According to DFT (PBEsol), Fe3N4 in Fd-3m (remark: doubtful: a reported test of magnetic order or of stability may not show what is said of it) has a net magnetization of 0.41 μB per atom.
At the DFT (PBEsol) level, RuNi2Ga in Fm-3m shows a net magnetization of 0.25 μB per atom.
According to DFT (PBE), Na2NiCoAs2 in P-4m2, tetragonal (-1.5% biaxial strain in the (110) plane) has a net magnetization of 0.28 μB per atom.
According to HSE06 hybrid DFT, manganese monotelluride (MnTe) in P6_3/mmc, hexagonal (at 1 GPa) has a net magnetization of 0.00 μB per atom.
At the DFT (PBEsol) level, chromium orthoniobate (CrNbO4) in Cmcm, orthorhombic (on the lattice of CrVO4) shows a net magnetization of 0.50 μB per atom.
At the PBE+U level, NaNiSi3O8 in P-1 shows a net magnetization of 0.00 μB per atom.
At the WC level, a two-dimensional (2D) nanosheet of iron dichloride (FeCl2) shows a net magnetization of 1.33 μB per atom.
According to DFT (PBEsol), La3FeAl2O9 in P4/mmm, tetragonal (-1% uniaxial strain along [001]) has a net magnetization of 0.17 μB per atom.
At the DFT (PBE) level, MnP2FeO6 in R3, rhombohedral (-1.5% biaxial strain in the (0001) plane) shows a net magnetization of 0.10 μB per atom.
According to DFT (PBEsol), Sr2CrCoO6 in P4/mmm, tetragonal has a net magnetization of 0.36 μB per atom.
At the DFT-LDA level, Nb4VN5 in I4/mmm shows a net magnetization of 0.10 μB per atom.
At the DFT (PBEsol) level, cobalt monogermanide (CoGe) in R-3m, rhombohedral (+1% biaxial strain in the (11-20) plane, other dimensions held) shows a net magnetization of 0.14 μB per atom.